DFT (r2SCAN) run on a-GaZnO (Ga:Zn = 1:5), O atom (neighbours Zn at 1.97 Å (which has 4 O), Zn at 1.98 Å (4 O), Zn at 2.02 Å (4 O), Zn at 2.05 Å (4 O); 2.67 Å from the defect) at interstitial H (charge 0; as H on metal; nearest metals Zn at 1.7 Å, Zn at 1.8 Å, Zn at 3.0 Å, Zn at 3.2 Å and Zn at 3.3 Å) (remark: a learned potential made the glass; this form is never the stable one in HSE06) finished: one-third of the trace of the ¹⁷O hyperfine tensor = -17.9 MHz, smallest-magnitude principal value of the ¹⁷O hyperfine tensor = -4.5 MHz, ¹⁷O hyperfine principal value (intermediate in magnitude) = -4.6 MHz, ¹⁷O hyperfine principal value (largest in magnitude) = -44.7 MHz
LAK on r²SCAN geometries run on a-GaZnO (Ga:Zn = 1:1), O atom (neighbours Ga at 1.83 Å (which has 2 O), Ga at 1.86 Å (4 O), Ga at 1.93 Å (5 O); 2.95 Å from the defect) at an O vacancy holding one H (charge 0; as H on metal; the missing O was bonded to 2 Ga and 1 Zn; nearest metals Ga at 1.6 Å, Ga at 1.9 Å, Zn at 2.5 Å, Zn at 3.0 Å and Zn at 3.3 Å) (remark: not checked against measurements; a learned potential made the glass; this form is never the stable one in HSE06) finished: one-third of the trace of the ¹⁷O hyperfine tensor = -44.7 MHz, smallest-magnitude principal value of the ¹⁷O hyperfine tensor = -31.4 MHz, ¹⁷O hyperfine principal value (intermediate in magnitude) = -32.2 MHz, ¹⁷O hyperfine principal value (largest in magnitude) = -70.4 MHz
LAK on r²SCAN geometries run on amorphous mixed oxide of indium, gallium and zinc in the atomic proportions 1:1:2, O atom (neighbours In at 2.07 Å (which has 3 O), In at 2.08 Å (6 O), In at 2.13 Å (6 O); 3.4 Å from the defect) at an O vacancy holding one H (charge 0; as H on metal; the missing O was bonded to 3 In and 1 Zn; nearest metals Zn at 1.9 Å, In at 2.2 Å, In at 2.8 Å, In at 3.4 Å and Zn at 3.8 Å) (remark: not checked against measurements; a learned potential made the glass; this form is never the stable one in HSE06) finished: one-third of the trace of the ¹⁷O hyperfine tensor = -64.4 MHz, smallest-magnitude principal value of the ¹⁷O hyperfine tensor = -47.9 MHz, ¹⁷O hyperfine principal value (intermediate in magnitude) = -48.0 MHz, ¹⁷O hyperfine principal value (largest in magnitude) = -97.3 MHz
DFT (r2SCAN) run on InGaZnO4 (amorphous, quench rate = 3 K/ps), O atom (neighbours Ga at 1.96 Å (which has 4 O), Ga at 1.96 Å (4 O), Zn at 2.13 Å (5 O), In at 2.30 Å (6 O); 2.68 Å from the defect) at an O vacancy (charge +1; the missing O was bonded to 1 In, 1 Ga and 2 Zn; nearest metals In at 1.7 Å, Ga at 2.0 Å, Zn at 2.3 Å, Zn at 2.6 Å and Ga at 3.5 Å) (remark: not checked against measurements; a learned potential made the glass; this form is never the stable one in HSE06) finished: one-third of the trace of the ¹⁷O hyperfine tensor = -32.2 MHz, smallest-magnitude principal value of the ¹⁷O hyperfine tensor = -24.1 MHz, ¹⁷O hyperfine principal value (intermediate in magnitude) = -24.3 MHz, ¹⁷O hyperfine principal value (largest in magnitude) = -48.2 MHz
HSE06 on r²SCAN geometries run on In2O3 in the amorphous phase, O atom (neighbours In at 2.08 Å (which has 5 O), In at 2.21 Å (6 O), In at 2.27 Å (4 O), In at 2.35 Å (6 O); 3.32 Å from the defect) at an O vacancy (charge +1; the missing O was bonded to 3 In; nearest metals In at 2.0 Å, In at 2.1 Å, In at 2.5 Å, In at 3.4 Å and In at 3.7 Å) (remark: not checked against measurements; a learned potential made the glass; this form is never the stable one in HSE06) finished: one-third of the trace of the ¹⁷O hyperfine tensor = -37.2 MHz, smallest-magnitude principal value of the ¹⁷O hyperfine tensor = -24.1 MHz, ¹⁷O hyperfine principal value (intermediate in magnitude) = -24.3 MHz, ¹⁷O hyperfine principal value (largest in magnitude) = -63.2 MHz
DFT (r2SCAN) run on amorphous mixed oxide of indium, gallium and zinc in the atomic proportions 4:1:1, O atom (neighbours Ga at 1.79 Å (which has 3 O), Zn at 1.90 Å (4 O), In at 2.08 Å (6 O); 3.0 Å from the defect) at an O vacancy (charge +1; the missing O was bonded to 1 In, 1 Ga and 2 Zn; nearest metals Ga at 1.8 Å, In at 2.3 Å, Zn at 2.3 Å, Zn at 2.5 Å and Zn at 3.4 Å) (remark: not checked against measurements; a learned potential made the glass; it may ionize in a larger cell; this form is never the stable one in HSE06) finished: one-third of the trace of the ¹⁷O hyperfine tensor = -51.3 MHz, smallest-magnitude principal value of the ¹⁷O hyperfine tensor = -42.4 MHz, ¹⁷O hyperfine principal value (intermediate in magnitude) = -42.9 MHz, ¹⁷O hyperfine principal value (largest in magnitude) = -68.6 MHz
DFT (r2SCAN) run on amorphous In-Ga-Zn oxide (In:Ga:Zn = 3:1:2), O atom (neighbours Ga at 1.80 Å (which has 3 O), Zn at 1.98 Å (4 O), In at 2.12 Å (5 O); 2.98 Å from the defect) at an O vacancy (charge +1; the missing O was bonded to 1 In, 1 Ga and 2 Zn; nearest metals Ga at 2.0 Å, Zn at 2.1 Å, Zn at 2.3 Å, In at 2.6 Å and Ga at 3.3 Å) (remark: not checked against measurements; a learned potential made the glass; this form is never the stable one in HSE06) finished: one-third of the trace of the ¹⁷O hyperfine tensor = -51.8 MHz, smallest-magnitude principal value of the ¹⁷O hyperfine tensor = -34.9 MHz, ¹⁷O hyperfine principal value (intermediate in magnitude) = -35.6 MHz, ¹⁷O hyperfine principal value (largest in magnitude) = -84.8 MHz
HSE06 on r²SCAN geometries run on amorphous Ga-Zn oxide (Ga:Zn = 5:1), O atom (neighbours Ga at 1.84 Å (which has 4 O), Ga at 1.89 Å (3 O), Ga at 1.91 Å (5 O); 3.19 Å from the defect) at an O vacancy (charge +1; the missing O was bonded to 1 Ga and 2 Zn; nearest metals Ga at 1.9 Å, Zn at 2.3 Å, Zn at 2.5 Å, Ga at 3.3 Å and Ga at 3.5 Å) (remark: not checked against measurements; a learned potential made the glass; this form is never the stable one in HSE06) finished: one-third of the trace of the ¹⁷O hyperfine tensor = -61.3 MHz, smallest-magnitude principal value of the ¹⁷O hyperfine tensor = -52.3 MHz, ¹⁷O hyperfine principal value (intermediate in magnitude) = -52.8 MHz, ¹⁷O hyperfine principal value (largest in magnitude) = -78.8 MHz